Pt6Pd5Nb in Immm by r2SCAN → colour CIELAB (L*) 86, colour CIELAB (a*) 0.00, colour CIELAB (b*) 2, colour CIELAB (C*) 2
Pt4MgSr2As3 in P-4m2 by r2SCAN → colour CIELAB (L*) 75, colour CIELAB (a*) -5, colour CIELAB (b*) 10, colour CIELAB (C*) 11
Au3La4Sb8 in P-4m2 by r2SCAN+rVV10 → colour CIELAB (L*) 76, colour CIELAB (a*) -3, colour CIELAB (b*) 0.00, colour CIELAB (C*) 3
La5N4F in Immm by r2SCAN → colour CIELAB (L*) 41, colour CIELAB (a*) -7, colour CIELAB (b*) -17, colour CIELAB (C*) 18
SnMg in Pmmn by r2SCAN → colour CIELAB (L*) 89, colour CIELAB (a*) -2, colour CIELAB (b*) -2, colour CIELAB (C*) 2
CoYC2 in Cmcm by r2SCAN → colour CIELAB (L*) 76, colour CIELAB (a*) -3, colour CIELAB (b*) 2, colour CIELAB (C*) 3
Cu3SbS2 in C2/m by r2SCAN → colour CIELAB (L*) 67, colour CIELAB (a*) 2, colour CIELAB (b*) 5, colour CIELAB (C*) 6
PdIrHf4 in P4/mcc by r2SCAN → colour CIELAB (L*) 78, colour CIELAB (a*) 2, colour CIELAB (b*) 3, colour CIELAB (C*) 3